Relaxed structures from a DFT study of Co on Ta's site at the 1/2⟨111⟩ 71° mixed dislocation in Ta (Im-3m)

They can include metastable forms and reference structures, such as a clean host or a free molecule. Learned potentials proposed many of the starting structures, and made any amorphous part.

The defect in the dipole's cell (CoTa413), relaxed in PBEsol with the first 225 atoms held:
414
Lattice="30.8487 0 -0.4737 1.2608 27.9065 0.4453 0 0 8.5265" pbc="T T T"
Ta 18.21 3.347 -0.18
Ta 26.488 3.178 -0.105
Ta 22.396 5.496 -0.124
Ta 30.56 5.538 -0.113
Ta 26.447 7.771 -0.126
Ta 18.468 7.927 -0.065
Ta 30.692 1.021 -0.037
Ta 14.782 10.532 0.032
Ta 7.152 10.682 0.148
Ta 10.999 13.112 0.087
Ta 7.092 15.407 0.147
Ta 3.541 8.005 0.234
Ta 10.897 8.396 0.165
Ta 4.018 3.467 0.433
Ta 8.194 5.916 0.442
Ta 8.321 1.388 0.553
Ta 16.731 1.161 0.71
Ta 12.544 3.618 0.685
Ta 20.988 3.244 0.791
Ta 25.112 5.465 0.83
Ta 16.938 5.655 0.817
Ta 29.119 7.811 0.797
Ta 29.246 3.231 0.864
Ta 21.11 7.844 0.857
Ta 17.312 10.373 0.935
Ta 13.34 8.198 1.018
Ta 13.573 13.009 0.996
Ta 13.613 17.757 0.997
Ta 9.647 20.142 1.04
Ta 5.534 22.376 1.026
Ta 13.698 22.417 1.038
Ta 9.606 24.735 1.019
Ta 5.402 26.893 0.951
Ta 6.077 8.172 1.098
Ta 9.707 10.812 1.052
Ta 5.829 12.969 1.112
Ta 9.69 15.467 1.05
Ta 5.74 17.719 1.105
Ta 13.751 26.983 1.077
Ta 2.086 10.318 1.183
Ta 2.459 5.63 1.303
Ta 2.677 1.157 1.415
Ta 6.875 3.611 1.431
Ta 11.108 1.388 1.567
Ta 15.388 3.482 1.689
Ta 11.217 5.923 1.664
Ta 23.741 3.183 1.763
Ta 27.831 5.48 1.782
Ta 19.676 5.563 1.765
Ta 23.771 7.785 1.788
Ta 15.867 8.04 1.885
Ta 8.526 8.387 1.937
Ta 8.203 26.988 1.936
Ta 12.26 10.707 1.957
Ta 8.401 13.1 2.016
Ta 12.291 15.434 1.957
Ta 8.356 17.796 2.011
Ta 12.322 20.127 1.968
Ta 8.263 22.433 1.974
Ta 12.353 24.729 1.994
Ta 4.626 10.489 2.079
Ta 16.543 26.885 2.065
Ta 0.925 7.888 2.187
Ta 1.184 3.33 2.306
Ta 5.258 5.752 2.266
Ta 5.515 1.293 2.397
Ta 9.711 3.66 2.478
Ta 13.907 1.295 2.568
Ta 26.488 3.178 2.737
Ta 18.21 3.347 2.662
Ta 22.396 5.496 2.718
Ta 30.56 5.538 2.73
Ta 14.147 5.773 2.69
Ta 26.447 7.771 2.716
Ta 30.692 1.021 2.806
Ta 18.468 7.927 2.778
Ta 14.782 10.532 2.874
Ta 10.998 13.112 2.929
Ta 10.988 17.809 2.925
Ta 10.982 22.448 2.926
Ta 6.848 24.683 2.892
Ta 10.978 27.022 2.926
Ta 10.897 8.396 3.007
Ta 7.152 10.682 2.99
Ta 7.092 15.407 2.989
Ta 6.974 20.103 2.959
Ta 15.106 24.668 2.965
Ta 3.541 8.005 3.076
Ta 4.018 3.467 3.275
Ta 8.194 5.916 3.284
Ta 8.321 1.388 3.396
Ta 12.544 3.618 3.527
Ta 16.731 1.161 3.552
Ta 20.988 3.244 3.633
Ta 29.119 7.81 3.639
Ta 29.246 3.231 3.706
Ta 25.112 5.465 3.672
Ta 16.938 5.655 3.659
Ta 21.11 7.844 3.699
Ta 17.312 10.373 3.777
Ta 13.573 13.009 3.838
Ta 13.613 17.757 3.839
Ta 5.402 26.893 3.793
Ta 6.078 8.172 3.94
Ta 13.341 8.199 3.86
Ta 9.707 10.812 3.894
Ta 9.69 15.466 3.893
Ta 5.74 17.719 3.947
Ta 9.647 20.142 3.882
Ta 5.534 22.376 3.869
Ta 13.698 22.417 3.88
Ta 9.606 24.735 3.861
Ta 13.751 26.983 3.919
Ta 2.086 10.318 4.026
Ta 5.829 12.969 3.954
Ta 2.459 5.63 4.145
Ta 2.677 1.157 4.257
Ta 6.875 3.611 4.273
Ta 11.108 1.388 4.409
Ta 15.388 3.482 4.531
Ta 11.216 5.923 4.506
Ta 23.74 3.183 4.605
Ta 27.831 5.48 4.624
Ta 19.676 5.563 4.607
Ta 23.771 7.785 4.63
Ta 15.867 8.04 4.727
Ta 8.527 8.387 4.779
Ta 12.26 10.707 4.799
Ta 12.291 15.434 4.799
Ta 12.322 20.127 4.81
Ta 8.263 22.433 4.816
Ta 12.353 24.729 4.836
Ta 8.203 26.988 4.778
Ta 4.626 10.489 4.921
Ta 8.401 13.1 4.858
Ta 8.356 17.796 4.853
Ta 16.543 26.885 4.907
Ta 0.925 7.888 5.029
Ta 1.184 3.33 5.148
Ta 5.258 5.752 5.108
Ta 5.515 1.293 5.239
Ta 9.711 3.66 5.32
Ta 13.907 1.295 5.41
Ta 18.21 3.347 5.504
Ta 14.147 5.773 5.532
Ta 30.692 1.021 5.648
Ta 26.488 3.178 5.58
Ta 22.396 5.496 5.561
Ta 30.56 5.538 5.572
Ta 26.447 7.771 5.558
Ta 18.468 7.927 5.62
Ta 14.782 10.532 5.716
Ta 6.848 24.683 5.734
Ta 10.897 8.396 5.849
Ta 7.152 10.682 5.833
Ta 10.999 13.113 5.771
Ta 7.092 15.407 5.831
Ta 10.988 17.809 5.767
Ta 6.974 20.103 5.801
Ta 10.982 22.448 5.768
Ta 15.106 24.668 5.807
Ta 10.978 27.022 5.768
Ta 3.541 8.005 5.918
Ta 4.018 3.467 6.117
Ta 8.194 5.916 6.127
Ta 8.321 1.388 6.238
Ta 16.731 1.161 6.394
Ta 12.544 3.618 6.369
Ta 20.988 3.244 6.476
Ta 29.246 3.231 6.548
Ta 25.112 5.465 6.514
Ta 16.938 5.655 6.501
Ta 21.11 7.843 6.541
Ta 29.119 7.811 6.482
Ta 17.312 10.373 6.619
Ta 5.402 26.893 6.635
Ta 13.341 8.198 6.702
Ta 9.707 10.812 6.736
Ta 13.573 13.009 6.68
Ta 9.69 15.467 6.735
Ta 13.613 17.757 6.681
Ta 9.647 20.142 6.724
Ta 5.534 22.376 6.711
Ta 13.698 22.417 6.722
Ta 9.606 24.735 6.703
Ta 6.077 8.172 6.782
Ta 5.829 12.969 6.796
Ta 5.74 17.719 6.789
Ta 13.751 26.983 6.761
Ta 2.086 10.318 6.868
Ta 2.459 5.63 6.987
Ta 2.677 1.157 7.099
Ta 6.875 3.611 7.115
Ta 11.108 1.388 7.251
Ta 11.217 5.923 7.347
Ta 23.741 3.183 7.447
Ta 15.388 3.482 7.373
Ta 19.676 5.563 7.45
Ta 27.831 5.48 7.467
Ta 23.771 7.785 7.473
Ta 15.867 8.04 7.57
Ta 8.527 8.387 7.621
Ta 12.26 10.707 7.641
Ta 12.291 15.434 7.642
Ta 8.203 26.988 7.62
Ta 8.401 13.1 7.7
Ta 8.356 17.796 7.695
Ta 12.322 20.127 7.653
Ta 8.263 22.433 7.659
Ta 12.353 24.729 7.678
Ta 16.543 26.885 7.75
Ta 4.626 10.49 7.763
Ta 0.925 7.888 7.871
Ta 1.184 3.33 7.99
Ta 5.258 5.752 7.95
Ta 5.515 1.293 8.081
Ta 9.712 3.66 8.162
Ta 13.907 1.295 8.252
Ta 14.147 5.772 8.374
Ta 10.988 17.809 8.61
Ta 6.974 20.103 8.643
Ta 10.982 22.448 8.611
Ta 6.848 24.683 8.577
Ta 15.106 24.668 8.65
Ta 10.978 27.022 8.611
Ta 22.345 0.918 -0.16
Ta 30.353 10.201 -0.191
Ta 30.251 14.97 -0.204
Ta 22.482 10.156 -0.082
Ta 26.406 12.454 -0.138
Ta 22.519 14.898 -0.071
Ta 18.661 12.717 -0.024
Ta 14.875 15.333 0.029
Ta 19.162 22.252 0.102
Ta 3.276 12.806 0.208
Ta 23.594 24.234 0.238
Ta 19.376 26.743 0.206
Ta 27.762 26.514 0.37
Ta 28.011 22.04 0.485
Ta 25.113 0.882 0.832
Ta 25.108 10.106 0.832
Ta 29.002 12.524 0.766
Ta 25.098 14.803 0.829
Ta 28.892 17.289 0.759
Co 25.116 19.274 0.815
Ta 21.219 12.582 0.889
Ta 17.436 15.204 0.942
Ta 21.326 17.394 0.89
Ta 17.627 19.991 0.981
Ta 1.241 24.454 0.954
Ta 1.684 19.917 1.137
Ta 21.972 22.115 1.078
Ta 17.895 24.563 1.098
Ta 1.948 15.131 1.176
Ta 22.206 26.593 1.189
Ta 26.377 24.203 1.3
Ta 30.579 26.624 1.362
Ta 30.864 22.166 1.494
Ta 19.556 1.02 1.691
Ta 27.737 10.124 1.744
Ta 27.688 14.832 1.732
Ta 31.429 17.46 1.667
Ta 27.352 19.6 1.717
Ta 27.886 0.923 1.823
Ta 19.88 10.251 1.844
Ta 23.804 12.479 1.801
Ta 23.856 17.229 1.791
Ta 16.119 12.864 1.907
Ta 19.974 15.053 1.856
Ta 16.217 17.666 1.914
Ta 20.234 19.873 1.875
Ta 4.065 24.586 1.924
Ta 4.313 20.022 2.036
Ta 16.42 22.351 1.994
Ta 0.724 12.651 2.147
Ta 4.508 15.282 2.08
Ta 24.887 21.868 2.063
Ta 20.728 24.416 2.08
Ta 24.986 26.5 2.193
Ta 29.226 24.303 2.329
Ta 30.249 14.975 2.639
Ta 29.911 19.778 2.609
Ta 22.344 0.918 2.681
Ta 30.353 10.203 2.651
Ta 26.406 12.453 2.706
Ta 26.394 17.096 2.701
Ta 22.741 19.712 2.735
Ta 22.481 10.155 2.76
Ta 18.659 12.713 2.818
Ta 22.521 14.909 2.761
Ta 18.786 17.544 2.826
Ta 2.573 26.76 2.816
Ta 14.875 15.334 2.871
Ta 14.986 20.07 2.901
Ta 2.792 22.281 2.923
Ta 19.161 22.256 2.95
Ta 3.276 12.806 3.05
Ta 3.138 17.603 3.039
Ta 19.373 26.745 3.047
Ta 23.58 24.249 3.079
Ta 27.76 26.513 3.208
Ta 27.945 21.99 3.318
Ta 29.002 12.52 3.609
Ta 28.915 17.276 3.599
Ta 25.146 19.452 3.577
Ta 25.113 0.883 3.674
Ta 25.107 10.104 3.673
Ta 21.217 12.584 3.732
Ta 25.088 14.795 3.673
Ta 21.311 17.38 3.733
Ta 17.433 15.201 3.785
Ta 17.628 19.988 3.826
Ta 1.241 24.455 3.797
Ta 21.962 22.122 3.924
Ta 17.891 24.564 3.939
Ta 1.949 15.13 4.016
Ta 1.664 19.915 3.968
Ta 22.199 26.599 4.03
Ta 26.381 24.221 4.137
Ta 30.574 26.619 4.203
Ta 30.858 22.166 4.331
Ta 19.555 1.022 4.533
Ta 31.44 17.445 4.507
Ta 27.739 10.121 4.587
Ta 23.802 12.474 4.641
Ta 27.691 14.828 4.584
Ta 23.826 17.184 4.649
Ta 27.499 19.553 4.64
Ta 27.886 0.923 4.665
Ta 19.879 10.251 4.686
Ta 16.119 12.862 4.75
Ta 19.969 15.054 4.695
Ta 20.223 19.872 4.732
Ta 16.212 17.665 4.756
Ta 16.419 22.351 4.836
Ta 4.066 24.585 4.767
Ta 4.508 15.282 4.922
Ta 4.306 20.022 4.876
Ta 20.723 24.418 4.92
Ta 0.727 12.648 4.988
Ta 24.911 21.947 4.96
Ta 24.985 26.504 5.035
Ta 29.228 24.301 5.168
Ta 22.344 0.92 5.524
Ta 30.353 10.202 5.493
Ta 26.407 12.45 5.549
Ta 30.255 14.968 5.483
Ta 26.369 17.114 5.547
Ta 29.977 19.764 5.465
Ta 22.482 10.154 5.602
Ta 22.512 14.893 5.604
Ta 22.764 19.7 5.597
Ta 18.659 12.715 5.661
Ta 14.875 15.333 5.714
Ta 18.779 17.541 5.669
Ta 14.988 20.07 5.744
Ta 2.571 26.758 5.657
Ta 2.794 22.28 5.764
Ta 19.16 22.253 5.79
Ta 3.277 12.805 5.892
Ta 3.146 17.601 5.883
Ta 23.569 24.26 5.922
Ta 19.375 26.744 5.891
Ta 27.767 26.518 6.053
Ta 27.952 22.002 6.169
Ta 28.909 17.271 6.445
Ta 25.113 0.882 6.518
Ta 25.108 10.104 6.518
Ta 29.002 12.524 6.451
Ta 25.103 14.796 6.515
Ta 25.151 19.453 6.516
Ta 21.218 12.578 6.573
Ta 17.434 15.203 6.628
Ta 21.308 17.39 6.581
Ta 1.241 24.452 6.638
Ta 17.639 19.989 6.671
Ta 1.685 19.911 6.819
Ta 21.969 22.111 6.769
Ta 17.892 24.563 6.782
Ta 1.951 15.128 6.86
Ta 22.204 26.596 6.874
Ta 26.383 24.215 6.977
Ta 30.582 26.626 7.045
Ta 30.86 22.166 7.17
Ta 19.557 1.019 7.376
Ta 27.74 10.123 7.429
Ta 27.688 14.84 7.43
Ta 31.434 17.448 7.351
Ta 27.886 0.921 7.508
Ta 19.879 10.252 7.528
Ta 23.803 12.476 7.485
Ta 19.975 15.059 7.539
Ta 23.809 17.16 7.481
Ta 27.492 19.581 7.505
Ta 16.12 12.863 7.592
Ta 16.218 17.666 7.599
Ta 20.269 19.88 7.581
Ta 4.068 24.587 7.609
Ta 4.313 20.022 7.719
Ta 16.421 22.35 7.678
Ta 0.727 12.647 7.831
Ta 4.508 15.281 7.765
Ta 24.978 21.895 7.838
Ta 20.732 24.41 7.761
Ta 24.987 26.497 7.879
Ta 29.237 24.311 8.007
Ta 29.964 19.77 8.315
Ta 26.341 17.159 8.401
Ta 18.789 17.552 8.509
Ta 22.877 19.705 8.487
Ta 2.573 26.76 8.5
Ta 14.985 20.07 8.584
Ta 2.795 22.283 8.605
Ta 3.141 17.602 8.725

The defect in the dipole's cell (CoTa413), relaxed in PBEsol with the first 225 atoms held:
414
Lattice="30.8487 0 -0.4737 1.2608 27.9065 0.4453 0 0 8.5265" pbc="T T T"
Ta 18.21 3.347 -0.18
Ta 30.353 10.195 -0.191
Ta 26.488 3.178 -0.105
Ta 22.396 5.496 -0.124
Ta 30.56 5.538 -0.113
Ta 26.447 7.771 -0.126
Ta 18.468 7.927 -0.065
Ta 30.692 1.021 -0.037
Ta 14.782 10.532 0.032
Ta 7.152 10.682 0.148
Ta 10.999 13.112 0.087
Ta 7.092 15.407 0.147
Ta 3.541 8.005 0.234
Ta 10.897 8.396 0.165
Ta 3.28 12.8 0.208
Ta 4.018 3.467 0.433
Ta 8.194 5.916 0.442
Ta 8.321 1.388 0.553
Ta 12.544 3.618 0.685
Ta 20.988 3.244 0.791
Ta 25.112 5.465 0.83
Ta 16.938 5.655 0.817
Ta 29.119 7.811 0.797
Ta 29.246 3.231 0.864
Ta 21.11 7.844 0.857
Ta 13.34 8.198 1.018
Ta 9.647 20.142 1.04
Ta 5.534 22.376 1.026
Ta 9.606 24.735 1.019
Ta 5.402 26.893 0.951
Ta 6.077 8.172 1.098
Ta 9.707 10.812 1.052
Ta 5.829 12.969 1.112
Ta 9.69 15.467 1.05
Ta 5.74 17.719 1.105
Ta 13.751 26.983 1.077
Ta 2.086 10.318 1.183
Ta 2.459 5.63 1.303
Ta 2.677 1.157 1.415
Ta 6.875 3.611 1.431
Ta 11.108 1.388 1.567
Ta 15.388 3.482 1.689
Ta 11.217 5.923 1.664
Ta 27.891 0.925 1.821
Ta 23.741 3.183 1.763
Ta 27.831 5.48 1.782
Ta 19.676 5.563 1.765
Ta 23.771 7.785 1.788
Ta 15.867 8.04 1.885
Ta 8.526 8.387 1.937
Ta 4.061 24.584 1.924
Ta 8.203 26.988 1.936
Ta 12.26 10.707 1.957
Ta 8.401 13.1 2.016
Ta 8.356 17.796 2.011
Ta 4.319 20.026 2.043
Ta 8.263 22.433 1.974
Ta 12.353 24.729 1.994
Ta 4.626 10.489 2.079
Ta 4.515 15.278 2.082
Ta 0.925 7.888 2.187
Ta 1.184 3.33 2.306
Ta 5.258 5.752 2.266
Ta 5.515 1.293 2.397
Ta 9.711 3.66 2.478
Ta 13.907 1.295 2.568
Ta 26.488 3.178 2.737
Ta 18.21 3.347 2.662
Ta 22.396 5.496 2.718
Ta 30.56 5.538 2.73
Ta 14.147 5.773 2.69
Ta 26.447 7.771 2.716
Ta 30.353 10.195 2.651
Ta 30.692 1.021 2.806
Ta 18.468 7.927 2.778
Ta 2.568 26.757 2.815
Ta 14.782 10.532 2.874
Ta 10.998 13.112 2.929
Ta 10.988 17.809 2.925
Ta 2.786 22.284 2.927
Ta 10.982 22.448 2.926
Ta 6.848 24.683 2.892
Ta 10.978 27.022 2.926
Ta 10.897 8.396 3.007
Ta 7.152 10.682 2.99
Ta 7.092 15.407 2.989
Ta 3.157 17.596 3.046
Ta 6.974 20.103 2.959
Ta 3.541 8.005 3.076
Ta 3.28 12.8 3.051
Ta 4.018 3.467 3.275
Ta 8.194 5.916 3.284
Ta 8.321 1.388 3.396
Ta 12.544 3.618 3.527
Ta 20.988 3.244 3.633
Ta 29.119 7.81 3.639
Ta 29.246 3.231 3.706
Ta 25.112 5.465 3.672
Ta 16.938 5.655 3.659
Ta 21.11 7.844 3.699
Ta 5.402 26.893 3.793
Ta 6.078 8.172 3.94
Ta 13.341 8.199 3.86
Ta 9.707 10.812 3.894
Ta 9.69 15.466 3.893
Ta 5.74 17.719 3.947
Ta 9.647 20.142 3.882
Ta 5.534 22.376 3.869
Ta 9.606 24.735 3.861
Ta 13.751 26.983 3.919
Ta 2.086 10.318 4.026
Ta 5.829 12.969 3.954
Ta 2.459 5.63 4.145
Ta 2.677 1.157 4.257
Ta 6.875 3.611 4.273
Ta 11.108 1.388 4.409
Ta 15.388 3.482 4.531
Ta 11.216 5.923 4.506
Ta 23.74 3.183 4.605
Ta 27.831 5.48 4.624
Ta 19.676 5.563 4.607
Ta 23.771 7.785 4.63
Ta 27.891 0.925 4.663
Ta 15.867 8.04 4.727
Ta 8.527 8.387 4.779
Ta 12.26 10.707 4.799
Ta 8.263 22.433 4.816
Ta 4.061 24.584 4.767
Ta 12.353 24.729 4.836
Ta 8.203 26.988 4.778
Ta 4.626 10.489 4.921
Ta 8.401 13.1 4.858
Ta 4.515 15.278 4.924
Ta 8.356 17.796 4.853
Ta 4.319 20.026 4.885
Ta 0.925 7.888 5.029
Ta 1.184 3.33 5.148
Ta 5.258 5.752 5.108
Ta 5.515 1.293 5.239
Ta 9.711 3.66 5.32
Ta 13.907 1.295 5.41
Ta 18.21 3.347 5.504
Ta 14.147 5.773 5.532
Ta 30.353 10.195 5.493
Ta 30.692 1.021 5.648
Ta 26.488 3.178 5.58
Ta 22.396 5.496 5.561
Ta 30.56 5.538 5.572
Ta 26.447 7.771 5.558
Ta 18.468 7.927 5.62
Ta 14.782 10.532 5.716
Ta 6.848 24.683 5.734
Ta 2.568 26.757 5.657
Ta 10.897 8.396 5.849
Ta 7.152 10.682 5.833
Ta 10.999 13.113 5.771
Ta 7.092 15.407 5.831
Ta 10.988 17.809 5.767
Ta 6.974 20.103 5.801
Ta 2.786 22.284 5.769
Ta 10.982 22.448 5.768
Ta 10.978 27.022 5.768
Ta 3.541 8.005 5.918
Ta 3.28 12.8 5.893
Ta 3.157 17.596 5.889
Ta 4.018 3.467 6.117
Ta 8.194 5.916 6.127
Ta 8.321 1.388 6.238
Ta 12.544 3.618 6.369
Ta 20.988 3.244 6.476
Ta 29.246 3.231 6.548
Ta 25.112 5.465 6.514
Ta 16.938 5.655 6.501
Ta 21.11 7.843 6.541
Ta 29.119 7.811 6.482
Ta 5.402 26.893 6.635
Ta 13.341 8.198 6.702
Ta 9.707 10.812 6.736
Ta 9.69 15.467 6.735
Ta 9.647 20.142 6.724
Ta 5.534 22.376 6.711
Ta 9.606 24.735 6.703
Ta 6.077 8.172 6.782
Ta 5.829 12.969 6.796
Ta 5.74 17.719 6.789
Ta 13.751 26.983 6.761
Ta 2.086 10.318 6.868
Ta 2.459 5.63 6.987
Ta 2.677 1.157 7.099
Ta 6.875 3.611 7.115
Ta 11.108 1.388 7.251
Ta 11.217 5.923 7.347
Ta 23.741 3.183 7.447
Ta 15.388 3.482 7.373
Ta 19.676 5.563 7.45
Ta 27.891 0.925 7.506
Ta 27.831 5.48 7.467
Ta 23.771 7.785 7.473
Ta 15.867 8.04 7.57
Ta 8.527 8.387 7.621
Ta 12.26 10.707 7.641
Ta 4.061 24.584 7.609
Ta 8.203 26.988 7.62
Ta 8.401 13.1 7.7
Ta 8.356 17.796 7.695
Ta 4.319 20.026 7.727
Ta 8.263 22.433 7.659
Ta 12.353 24.729 7.678
Ta 4.626 10.49 7.763
Ta 4.515 15.278 7.767
Ta 0.925 7.888 7.871
Ta 1.184 3.33 7.99
Ta 5.258 5.752 7.95
Ta 5.515 1.293 8.081
Ta 9.712 3.66 8.162
Ta 13.907 1.295 8.252
Ta 14.147 5.772 8.374
Ta 2.568 26.757 8.5
Ta 10.988 17.809 8.61
Ta 6.974 20.103 8.643
Ta 2.786 22.284 8.612
Ta 10.982 22.448 8.611
Ta 6.848 24.683 8.577
Ta 10.978 27.022 8.611
Ta 3.157 17.596 8.731
Ta 30.243 14.984 -0.199
Ta 22.339 0.919 -0.15
Ta 22.486 10.148 -0.086
Ta 26.412 12.466 -0.14
Ta 22.512 14.866 -0.093
Ta 18.652 12.7 -0.028
Ta 19.239 22.214 0.101
Ta 19.405 26.712 0.209
Ta 23.593 24.246 0.304
Ta 27.782 26.545 0.381
Ta 28.037 22.053 0.528
Ta 16.743 1.147 0.708
Ta 25.11 0.895 0.839
Ta 25.112 10.108 0.83
Ta 29.003 12.534 0.768
Ta 25.099 14.809 0.817
Ta 28.873 17.306 0.763
Ta 24.815 19.562 0.77
Ta 17.31 10.367 0.936
Ta 21.218 12.558 0.882
Ta 17.412 15.186 0.936
Ta 21.293 17.354 0.854
Ta 13.568 13.01 0.995
Ta 13.608 17.766 0.992
Ta 17.62 19.983 0.951
Ta 22.138 21.937 1.044
Ta 13.709 22.427 1.038
Ta 1.251 24.457 0.964
Ta 1.679 19.908 1.135
Ta 17.949 24.533 1.101
Ta 1.95 15.129 1.178
Ta 22.201 26.576 1.208
Ta 26.434 24.269 1.336
Ta 30.597 26.634 1.367
Ta 30.868 22.164 1.503
Ta 19.555 1.012 1.697
Ta 27.741 10.129 1.744
Ta 27.68 14.862 1.737
Ta 31.425 17.457 1.67
Ta 19.88 10.242 1.843
Ta 23.811 12.473 1.793
Ta 19.956 15.029 1.837
Ta 23.811 17.137 1.788
Ta 27.349 19.63 1.754
Ta 20.166 19.834 1.828
Ta 16.109 12.855 1.904
Ta 16.199 17.667 1.902
Ta 12.286 15.436 1.955
Ta 12.324 20.134 1.966
Ta 16.444 22.354 1.99
Ta 0.724 12.652 2.15
Ta 20.794 24.349 2.082
Ta 16.571 26.871 2.068
Ta 24.982 26.519 2.219
Ta 25.089 21.989 2.26
Ta 29.268 24.332 2.356
Ta 30.243 14.984 2.64
Ta 22.621 19.566 2.649
Ta 29.908 19.774 2.612
Ta 22.338 0.921 2.693
Ta 26.412 12.465 2.703
Ta 26.347 17.175 2.694
Ta 22.486 10.148 2.755
Ta 18.651 12.702 2.814
Ta 22.505 14.861 2.752
Ta 18.746 17.514 2.804
Ta 14.862 15.333 2.867
Ta 14.984 20.084 2.893
Ta 19.216 22.23 2.947
Ta 15.13 24.667 2.967
Ta 19.399 26.717 3.048
Ta 23.589 24.264 3.136
Ta 27.776 26.54 3.223
Ta 28.015 22.042 3.366
Ta 16.743 1.149 3.55
Ta 29.005 12.532 3.609
Ta 28.892 17.289 3.603
Ta 25.109 0.893 3.682
Ta 25.114 10.106 3.672
Ta 21.217 12.555 3.723
Ta 25.099 14.81 3.671
Ta 21.262 17.306 3.716
Ta 25.015 19.526 3.669
Ta 17.31 10.368 3.777
Ta 13.568 13.009 3.837
Ta 17.409 15.19 3.775
Ta 13.604 17.765 3.834
Ta 17.611 19.988 3.807
Ta 1.251 24.457 3.807
Ta 22.08 22.04 3.936
Ta 13.706 22.427 3.879
Ta 17.939 24.541 3.941
Ta 1.95 15.13 4.021
Ta 1.666 19.909 3.971
Ta 22.197 26.583 4.047
Ta 26.421 24.26 4.173
Ta 30.591 26.629 4.209
Ta 30.865 22.164 4.343
Ta 19.555 1.014 4.54
Ta 31.435 17.452 4.513
Ta 27.742 10.127 4.586
Ta 23.811 12.47 4.635
Ta 27.684 14.856 4.581
Ta 23.791 17.163 4.636
Ta 27.453 19.592 4.623
Ta 19.88 10.239 4.684
Ta 16.11 12.857 4.747
Ta 19.944 15.012 4.681
Ta 16.191 17.665 4.745
Ta 20.204 19.828 4.69
Ta 12.286 15.436 4.797
Ta 12.324 20.134 4.809
Ta 16.44 22.355 4.833
Ta 20.77 24.37 4.926
Ta 16.569 26.873 4.911
Ta 0.725 12.651 4.992
Ta 25.025 21.992 5.101
Ta 24.982 26.52 5.062
Ta 29.261 24.322 5.197
Ta 22.339 0.921 5.536
Ta 26.411 12.466 5.544
Ta 30.245 14.982 5.486
Ta 26.342 17.161 5.538
Ta 29.948 19.769 5.467
Ta 22.487 10.147 5.6
Ta 22.516 14.863 5.594
Ta 22.646 19.578 5.59
Ta 18.652 12.695 5.656
Ta 14.862 15.334 5.71
Ta 18.742 17.525 5.654
Ta 14.989 20.083 5.735
Ta 19.216 22.221 5.791
Ta 15.13 24.666 5.81
Ta 19.398 26.719 5.891
Ta 23.581 24.259 5.976
Ta 27.779 26.543 6.063
Ta 28.001 22.032 6.209
Ta 16.743 1.146 6.393
Ta 28.886 17.29 6.449
Ta 25.109 0.892 6.524
Ta 25.115 10.107 6.514
Ta 29.003 12.53 6.452
Ta 25.099 14.814 6.515
Ta 21.25 17.285 6.544
Ta 25.033 19.536 6.523
Ta 17.309 10.368 6.619
Ta 21.217 12.555 6.567
Ta 17.412 15.192 6.618
Ta 1.252 24.457 6.648
Ta 13.568 13.009 6.68
Ta 13.608 17.766 6.678
Ta 17.636 19.99 6.652
Ta 13.709 22.425 6.722
Ta 1.681 19.907 6.817
Ta 22.096 22.016 6.791
Ta 17.948 24.532 6.785
Ta 1.951 15.128 6.863
Ta 22.199 26.575 6.892
Ta 26.433 24.262 7.016
Ta 30.594 26.631 7.05
Ta 30.866 22.167 7.184
Ta 19.555 1.01 7.382
Ta 27.741 10.127 7.429
Ta 27.682 14.856 7.422
Ta 31.43 17.452 7.356
Ta 19.88 10.242 7.527
Ta 23.81 12.471 7.476
Ta 19.951 15.016 7.532
Ta 23.767 17.184 7.477
Ta 27.433 19.598 7.487
Ta 16.112 12.859 7.589
Ta 12.286 15.435 7.639
Ta 16.198 17.672 7.585
Ta 20.265 19.818 7.555
Ta 12.322 20.134 7.649
Ta 16.443 22.352 7.672
Ta 0.724 12.651 7.835
Ta 20.797 24.345 7.772
Ta 16.571 26.87 7.754
Ta 24.982 26.513 7.906
Ta 25.133 22.016 7.952
Ta 29.272 24.331 8.038
Ta 29.944 19.775 8.312
Ta 26.317 17.179 8.379
Co 22.564 19.404 8.361
Ta 18.757 17.52 8.49
Ta 14.864 15.336 8.551
Ta 14.983 20.085 8.576
Ta 15.132 24.665 8.652
